crystal; symmetry; case; method; remark; result
CH3Cl; Cmc21; -; revM11; -; computed minimum vertical band gap 12.70 eV
BiGaSb2S6; R3m; in the BiInSb2S6 lattice; M08-HX; -; computed energy band gap 3.16 eV
CaScSb; P4/nmm; -; DFT-PBEsol; -; E_form -0.85 eV per atom
ordered Sr0.5Ca0.5HfO3; Imm2; -; DFT-HSE06; -; computed energy band gap 5.76 eV
Sc6InAgZn4; I4/mmm; -; DFT-r2SCAN; -; average DOS within approximately ±0.4 eV of the Fermi level 0.733 states/eV per atom
ordered HfS1.5Se0.5; Pm; (100)-plane biaxial strain: -1.5%; r2SCAN+D3(BJ); -; atomic volume 22.6 A^3/atom
Al3InP3As; Pmm2; -; DFT-r2SCAN; -; "density 3.384 g cm⁻³; mean distance to the closest neighbouring atom 2.398 Å; lattice parameter a 3.978 Å; unit-cell edge length b 7.959 Å; c-axis lattice parameter 5.636 Å; mean In-site bond distance (CN = 4) 2.541 Å"
Mo4Pd; Fmmm; -; DFT-PBEsol; -; E_form 0.02 eV per atom
NbHfB2; Amm2; in the NbWB2 lattice; DFT-r2SCAN; -; "electron-phonon coupling strength λ 0.288; mean free path l_e of conduction electrons at room temperature 12.59 nm"
TaMoCN; R3m; on the lattice of TaNbCN; PBEsol+SOC; -; computed energy band gap 0.00 eV
Sr2Fe2OS2Cl2; I4/mmm; under uniaxial strain of +1% in the [001] direction; DFT-r2SCAN; without LO-TO splitting; highest-frequency Γ mode without LO–TO splitting 357 cm⁻¹
antiperovskite Co3InN; -; -; WC; -; net spin moment 0.54 μB/atom